First-principles data

| formula | space group | system | theory | formation energy from the elements [eV atom⁻¹] |
|---|---|---|---|---|
| HfKLaO6Ti | Pm, monoclinic | 1 + 1 superlattice | SevenNet-0+D3(BJ) (machine-learned potential) | -3.29 |
| Pb4SSeTe2 | Pm, monoclinic | - | PBE | -0.45 |
| PbSnSTe | R3m | - | PBEsol | -0.40 |
| Mg3In3SiGe | P1 | 2 + 2 superlattice | RPBE | 0.04 |